Calculated properties

Formula & Space group & Method & Volume [A^3/atom] \\
\hline
RbCaSb (rubidium calcium antimonide) & P4/nmm & GGA-PBEsol & 40 \\
KCuH$_2$ (potassium copper hydride) & I$\bar{4}$2d & GGA-PBEsol & 13 \\
MgPtPdGe (magnesium platinum palladium germanide) & F$\bar{4}$3m & GGA-PBEsol & 15 \\
V$_2$IrRh$_5$ intermetallic & Amm2 & GGA-PBEsol & 13 \\
SrCa2Ga2 & P4/mbm & GGA-PBEsol & 29 \\
BaMgPdAl & R3m & GGA-PBEsol & 26 \\
La$_3$Rh$_2$In$_3$ intermetallic & P$\bar{6}$2m & r²SCAN & 26 \\
NbAlCo$_2$ intermetallic & I$\bar{4}$m2 & r²SCAN & 13 \\